DFT results

compound & symmetry & method & total magnetic moment per atom [μB per atom] \\
\hline
monoclinic BNaO$_{7}$P$_{2}$ & P2/c & r2SCAN+rVV10 & 0.00 \\
tetragonal IrLaP & I4$_{1}$md & r²SCAN & 0.00 \\